DFT results

r²SCAN+rVV10 run on Cs3K(TeO3)2 (P321) finished: interband spacing to the next-higher band at the electron band edge = 1.10 eV, smallest separation ΔE_min to the next band for near-edge hole states = 0.02 eV, minimum eigenvalue of the hole effective-mass tensor = 1.62 m_0, hole effective mass in the heaviest direction = 4.26 m_0, magnitude of the exchange splitting of the valence band edge = 0.00 eV, separation ΔE between the top valence band and the next lower band at the hole band edge = 0.25 eV
r2SCAN run on RaGeO3 (R-3m) finished: interband spacing to the next-higher band at the electron band edge = 3.42 eV, smallest separation ΔE_min to the next band for near-edge hole states = 0.14 eV, minimum eigenvalue of the hole effective-mass tensor = 3.59 m_0, hole effective mass in the heaviest direction = 3.76 m_0, magnitude of the exchange splitting of the valence band edge = 0.00 eV, separation ΔE between the top valence band and the next lower band at the hole band edge = 0.32 eV
r²SCAN+rVV10 run on ScGaTeO6 (P321) finished: interband spacing to the next-higher band at the electron band edge = 0.39 eV, smallest separation ΔE_min to the next band for near-edge hole states = 0.00 eV, minimum eigenvalue of the hole effective-mass tensor = 6.60 m_0, hole effective mass in the heaviest direction = 13.96 m_0, magnitude of the exchange splitting of the valence band edge = 0.00 eV, separation ΔE between the top valence band and the next lower band at the hole band edge = 0.00 eV
r²SCAN+rVV10 run on wurtzite BeSe finished: interband spacing to the next-higher band at the electron band edge = 4.82 eV, smallest separation ΔE_min to the next band for near-edge hole states = 0.00 eV, minimum eigenvalue of the hole effective-mass tensor = 0.70 m_0, hole effective mass in the heaviest direction = 1.15 m_0, magnitude of the exchange splitting of the valence band edge = 0.00 eV, separation ΔE between the top valence band and the next lower band at the hole band edge = 0.00 eV
r²SCAN+rVV10 run on SrMn4S5 (R-3m) finished: interband spacing to the next-higher band at the electron band edge = 0.56 eV, smallest separation ΔE_min to the next band for near-edge hole states = 0.00 eV, minimum eigenvalue of the hole effective-mass tensor = 0.54 m_0, hole effective mass in the heaviest direction = 1.50 m_0, magnitude of the exchange splitting of the valence band edge = 0.00 eV, separation ΔE between the top valence band and the next lower band at the hole band edge = 0.00 eV
r2SCAN run on ZnBeS2 (I-42d) finished: interband spacing to the next-higher band at the electron band edge = 0.59 eV, smallest separation ΔE_min to the next band for near-edge hole states = 0.00 eV, minimum eigenvalue of the hole effective-mass tensor = 0.79 m_0, hole effective mass in the heaviest direction = 0.79 m_0, magnitude of the exchange splitting of the valence band edge = 0.00 eV, separation ΔE between the top valence band and the next lower band at the hole band edge = 0.04 eV
r2SCAN run on perovskite YGaO3 (Pnma) finished: interband spacing to the next-higher band at the electron band edge = 1.83 eV, smallest separation ΔE_min to the next band for near-edge hole states = 0.00 eV, minimum eigenvalue of the hole effective-mass tensor = 2.32 m_0, hole effective mass in the heaviest direction = 7.42 m_0, magnitude of the exchange splitting of the valence band edge = 0.00 eV, separation ΔE between the top valence band and the next lower band at the hole band edge = 0.07 eV